We ran DD-PBE0 on HSE06 geometries on the B–In complex (B$_\text{Ga}$–In$_\text{Ga}$) in α-gallium(III) nitride (charge +1, spin 1/2, about C1 symmetry, nucleus: Ga with 4 N at 1.93 to 1.95 Å, 1.93 Å from the atom with the most spin, the lower in isotropic coupling's size of 2 such) (remark: the isotropic part lacks core polarization) and found that its isotropic ⁶⁹Ga hyperfine coupling a is -94.6 MHz and its axial ⁶⁹Ga hyperfine coupling b (A∥ = a + 2b) is -0.83 MHz.